the gas-phase ion-pair formation e⁻ + Ni(MeCp)F → Ni(MeCp)⁺ + F⁻ + e⁻; ωB97M-V//ωB97X-D3(BJ) (remark: not checked against measurements; a ground state's spin is unsure); reaction threshold energy from thermochemistry at 0 K 8.56 eV
Si in Fd-3m, interstitial C at the 90° Shockley partial, Burgers vector 1/6⟨112⟩, line along ⟨110⟩, glide plane (111), core structure: glide set, with the single-period reconstruction, one defect per 15.4 Å of line; r²SCAN (remark: not checked against measurements); ε(0/-1) − E_VBM,bulk at the core 0.47 eV; charge transition level ε(+1/0) in the bulk, relative to the VBM 0.12 eV; charge transition level ε(0/-1) in the bulk, relative to the VBM 0.69 eV
GaN(0001)–HfO2 interface structure, Hf atom (bonded to 7 O at 2.04 to 2.23 Å; 3.4 Å into the amorphous HfO2 from the interface at the N face (000-1) of GaN) in a stack; PBEsol ΔSCF on HSE06 geometries (remark: atoms' shifts narrowly missed their lab check; one small model of the interface; the frozen core made Hf's shifts 21% too large in test molecules); ΔEB(Hf 4f) referenced to the average line position inside the a-HfO2 layer -0.36 eV; initial-state component of the hafnium 4f chemical shift from the mean peak position inside the amorphous HfO2 -0.38 eV; Hf 4f final-state shift vs. the mean BE inside the a-HfO2 layer 0.02 eV
the gas-phase dissociation Si(CF3)F2 → SiF2 + CF3; CCSD(T)//ωB97X-D3(BJ) (remark: not checked against measurements); energy required to break the bond at T = 0 K 1.40 eV
gaseous AgCl(PMe3); PBE0-D3(BJ); permanent dipole moment 10.09 D; E_HOMO -6.78 eV; calculated energy difference between the LUMO and the HOMO 6.11 eV; ZPE 303.4 kJ mol⁻¹; S⦵(298 K) 412 J/(mol K); ω of the strongest IR band (harmonic) 978 cm⁻¹
TiN (100), bare, reaction Ru(tmm)(CO)3 → Ru(tmm)(CO)2* + CO* (Ru(tmm)(CO)3 = tricarbonyl(trimethylenemethane)ruthenium) at a full inhibitor layer of acetylacetone (enol) (bound by Hacac → C5H7O2* + ½ H2; 3.4 per nm²), 1.78 nm² surface unit cell, gas-phase pressure of 10 Pa; transition-state theory on optB88-vdW//r2SCAN+rVV10 (remark: not checked against measurements; from a constrained structure, not a true saddle; with estimated vibrations); log10 of the fraction of impinging molecules that react at 250 °C -33.6
AuAl2 in Fm-3m, Al vacancy; r²SCAN; relaxation volume in a 192-site supercell -2.9 Å3; distance from the vacancy to the nearest Au atom 2.61 angstrom
tetragonal CuAl2 in I4/mcm, point defect C_{i}, lowest-energy site, C coordinated by 4 Al; r²SCAN; nearest C–Al separation 1.95 angstrom; separation of the carbon atom from the closest ideal C-neighboring aluminum lattice site 1.81 angstrom
substrate-free film of 10 cation layers cut parallel to (100) from crystalline SnO2 of the α-PbO2 structure type (Pbcn), indices in the a, b, c = 4.7, 5.7, 5.2 Å setting, adsorbate-free; r2SCAN+rVV10 (remark: not checked against measurements); effective coordination number (ECoN) of cation layer 1, counted from the surface (average of the two surfaces) 4.9; effective coordination number (ECoN) of cation layer 2, counted from the surface (average of the two surfaces) 5.9; effective coordination number (ECoN) of cation layer 3, counted from the surface (average of the two surfaces) 6.0; effective coordination number (ECoN) of cation layer 4, counted from the surface (average of the two surfaces) 6.0; effective coordination number (ECoN) of cation layer 5, counted from the surface (average of the two surfaces) 6.0
interstitial S inside the layer in free-standing monolayer WS2 (2H) under 4% biaxial tension; dielectric-dependent range-separated hybrid r2SCAN; favored charge state with the Fermi energy at the gap centre 0.00 e; most positive thermodynamically stable charge 1 e; most negative stable charge state 0.00 e
bare Cu(100), ordered monolayer of the phosphonic acid C12H11O3P (R-PO(OH)2 → RPO3H* + ½ H2, R = biphenyl-4-yl), 3.94 molecules per nm², 2 per cell; optB88-vdW on rev-vdW-DF2 geometries (remark: not checked against measurements; noisy by about 0.05 eV); Φ_bare 4.87 eV
the reaction CH3OH* → CH3O* + H* on Si-terminated C54-TiSi2(111); rev-vdW-DF2 (remark: not checked against measurements); reaction energy relative to isolated adsorbed species, without coadsorbate interactions -0.84 eV
a-InGaZnO4 (low density, 5.24 g/cc), O atom (of a hydroxyl; neighbours Zn at 2.01 Å (which has 4 O), Zn at 2.10 Å (4 O), Zn at 2.19 Å (4 O); H at 0.988 Å; 0.99 Å from the defect) at interstitial H (charge -1; as a hydroxyl; nearest metals Zn at 2.4 Å, Zn at 2.5 Å, Zn at 2.6 Å, In at 3.1 Å and Ga at 3.3 Å); HSE06 on r2SCAN geometries (remark: such values missed their lab check; a learned potential made the glass; metals trap two of the electrons, and in HSE06 such forms are almost never as stable as charge +1; includes a lasting rearrangement of the glass); ¹⁷O quadrupolar coupling constant C_Q -4.77 MHz; asymmetry parameter of the nuclear quadrupole interaction 0.86
amorphous phase of MgAl2O4, reaction Al-O + H2O → Al-OH + H-O of one molecule with one Al-O bond, for cleavage of one 1.83 Å bond selected for a low transition-state energy, where the attacked Al has 4 O neighbors and the departing O has 3 Al neighbors, with angles of 112° and 131° to the bond at that O; r2SCAN+rVV10 (remark: this method missed its lab check on reaction energies; a learned potential made the glass; other bonds change too; the search is unsure in glasses with a metal; includes a lasting rearrangement of the glass); G(products) − G(reactants) at 25 °C with each gas at 1 bar 0.03 eV; G(products) − G(reactants) at 400 °C with each gas at 1 bar 0.70 eV; G(products) − G(reactants) at 900 °C with each gas at 1 bar 1.55 eV
formation of the IrS2⁺/S⁻ ion pair (cation rearranged) in electron collisions with free IrS3 molecules; r2SCAN-D4//ωB97X-D3(BJ) (remark: not checked against measurements; a ground state's spin is unsure); reaction threshold energy from thermochemistry at 0 K 11.29 eV
gas-phase silylation Ti(N(CH3)2)2Cl2 + SiH4 → Ti(N(CH3)2)(SiH3)Cl2 + HN(CH3)2; ωB97X-D3(BJ); reaction entropy change ΔS at 298 K and a pressure of 1 bar 29.5 J/(mol K); zero-point energy correction to the reaction enthalpy 9.9 kJ mol⁻¹
amorphous gallium-zinc oxide (1:2 Ga:Zn), O atom (bonded to 4 Zn at 1.93 to 2.13 Å), pristine, quenched model 1; LAK on r2SCAN geometries (remark: such values missed their lab check; a learned potential made the glass); ¹⁷O quadrupolar coupling constant C_Q -2.01 MHz
slab model of the tetragonal HfO2 (110) surface (P42/nmc, free-standing, 4 cation layers), Miller indices referred to a 3.6 × 3.6 × 5.2 Å cell, 2 H2O adsorbed per 26 Å² surface cell on each side; HSE06 on r2SCAN+rVV10 geometries (remark: not checked against measurements; sensitive to the arrangement of H; the k-mesh can miss a band edge); E_vac − E_VBM averaged over both surfaces 6.60 eV; EA (average of both surfaces) 0.71 eV; calculated band gap (counting any surface states) 5.9 eV
Si substituting for Hf at a (011)-oriented head-to-tail 90° domain wall in ferroelectric orthorhombic HfO2 (Pca21), (a,c,b) twin with b↔c, q = 0 defect at (0, 0, 0) in nonpolar parent cell coordinates, DW area 74 Å² per defect; r2SCAN+rVV10; smallest Si bond length, most stable domain-wall configuration 1.78 angstrom; Si Bader charge at the energetically favored wall site 3.30 e; minimum Si bond length in the lower-energy domain 1.76 angstrom; Si Bader charge in the more stable domain 3.29 e
a-InGaZnO (In:Ga:Zn = 2:1:1), In atom (bonded to 6 O; 3.12 Å from the defect) at interstitial H (charge +1; as a hydroxyl; nearest metals Ga at 2.3 Å, Zn at 2.5 Å, In at 2.7 Å, Ga at 2.7 Å and Zn at 2.8 Å); r²SCAN (remark: not checked against measurements; a learned potential made the glass; without the cell's charged background, about 0.2 eV higher per unit of positive charge; with the core hole its sign may differ); In 1s XPS binding energy shift (initial-state approximation) referenced to the mean of all In sites in the defect-free film -0.34 eV; initial-state In 1s core-level binding energy shift relative to the same atom in the defect-free structure 0.10 eV
bilayer of PtSSe (S-Pt-Se from the bottom) on H-MoTe2 in AbA AbC stacking, registry given bottom first, anions in caps, strained to a shared lattice constant a; r2SCAN+rVV10 (remark: not checked against measurements); energy difference ΔE with respect to the AbA BcA stacking order 110.11 meV per unit cell; d_int (distance between the layers' facing atomic planes) 3.963 angstrom; potential step ΔV (upper minus lower vacuum) 581.2 mV
interstitial hydrogen in amorphous indium gallium oxide (In:Ga = 2:1), Fermi energy at EC, chemical potential set by ½H2; HSE (remark: a learned potential made the glass; the activation energy is too high, to judge by measurements); standard deviation over samples of the lowest formation energy plus long-range migration barrier, charge +1 0.08 eV
clean RuAl(110) slab, surface Ru atom (bonded to 6 Al and 4 Ru, and to Zn of the adsorbate; 0.1 Å above the adsorbate-free surface's top heavy atom; one of 2 alike) beside intact adsorbed ZnMe2, adsorption density 1.00 nm⁻²; r2SCAN on r2SCAN+rVV10 geometries (remark: at best metastable, as a reacted form is lower); ground-state Bader charge of Ru -1.65 e; Bader charge on Ru in the core-hole state, including the charge of the hole -1.48 e
reaction Ru(acac)3* → Ru(CH3C(O)CHC(CH2)O)(acac)2* + H* on Ru(0001) precovered with 7.5 H per nm², 1.59 nm² cell, acac: acetylacetonate; optB88-vdW//rev-vdW-DF2 (remark: the same calculation in rev-vdW-DF2 missed its lab check on clean surfaces' barriers); reaction barrier measured from the adsorbed reactant 0.28 eV; ΔΔE_TS (covered − clean, each vs. gas phase) 0.40 eV